Calculated properties

Hf3Zr3AuSb2 [P-62m], (10-10) surface, 20.0 Å film by EV93 => theoretical band-gap energy 0.00 eV
Ti<sub>2</sub>Pt<sub>2</sub>GaSb [I-42d, no. 122] by HSE12s => theoretical band-gap energy 1.25 eV
Pd<sub>8</sub>AuZn<sub>2</sub>(001) [C2/m, no. 12], thickness t = 11.8 Å by HSE12 => theoretical band-gap energy 0.00 eV
alpha-TeVO<sub>4</sub>(001), thickness t = 18.1 Å by HSE06 hybrid DFT => theoretical band-gap energy 2.68 eV
RbGeSbBr<sub>6</sub>(11-20) [P312, no. 149], thickness t = 10.8 Å by HSE06 hybrid DFT => theoretical band-gap energy 3.07 eV
SrPd4Si4, (100) film, about 8 Å thick (on the ordered crystal's own axes), with Ni for the outermost Pd by HSE12s+SOC => theoretical band-gap energy 0.00 eV
Ti<sub>5</sub>Se<sub>4</sub>(001) [I4/m, no. 87], thickness t = 3.4 Å by BEEF-vdW (remark: doubtful: the gap is so narrow that the bands may be crossed or inverted) => theoretical band-gap energy 0.12 eV
AgAuTa<sub>2</sub>S<sub>6</sub> [C2/m, no. 12] by HSE06 hybrid DFT => theoretical band-gap energy 0.55 eV